Computed values

copper diffusing along a symmetric Σ3 (112)[1-10] tilt boundary in FCC aluminum | RPBE (remark: the same calculation in r2SCAN missed its lab check) | diffusion barrier of the Cu_AlV_Al pair along [11-1] 0.90 eV | E_m of the Cu interstitial/interstitialcy along [1-10] 0.57 eV | E_m of the Cu interstitial/interstitialcy along [11-1] 1.12 eV